DFT results

corundum (Al2O3), C-Cu pair (C(O)–Cu(i)), charge +1, spin 1, about C1 symmetry, nucleus: Al with 5 O at 1.84 to 2.04 Å and 1 C at 2.02 Å, 2.02 Å from the atom with the most spin; r²SCAN on HSE06 geometries (remark: the isotropic part lacks core polarization); isotropic component of the aluminum-27 hyperfine interaction: 17.6 MHz; ²⁷Al anisotropic hyperfine constant b (A∥ = a + 2b): 2.96 MHz
Al1 N1, W at the Al position, charge +2, spin 1/2, about Cs symmetry, nucleus: Al with 4 N at 1.85 to 1.99 Å, 3.05 Å from the atom with the most spin, mean of 2 alike; DD-PBE0 on HSE06 geometries (remark: the isotropic part lacks core polarization); isotropic component of the aluminum-27 hyperfine interaction: 7.67 MHz; ²⁷Al anisotropic hyperfine constant b (A∥ = a + 2b): 0.68 MHz